We ran hybrid DFT (HSE06) on the W–Al complex (W_Hf–Al_Hf) in ordered Hf0.5Zr0.5O2 (Pc) (polar orthorhombic phase, Hf and Zr in alternate (001) planes, charge -2, spin 3/2, about C1 symmetry, nucleus: Hf with 7 O at 2.03 to 2.27 Å, 3.41 Å from the atom with the most spin) (remark: hardly checked against measurements for such a metal; the isotropic part lacks core polarization) and found that its smallest-magnitude principal value of the ¹⁷⁷Hf hyperfine tensor is 4.80 MHz, its intermediate-magnitude principal value of the ¹⁷⁷Hf hyperfine tensor is 5.11 MHz and its ¹⁷⁷Hf A-tensor eigenvalue of largest magnitude is 5.60 MHz.